DFT results

At the r²SCAN+rVV10 level, orthorhombic NTe in No. 63 shows a computed band gap Eg of 0.00 eV.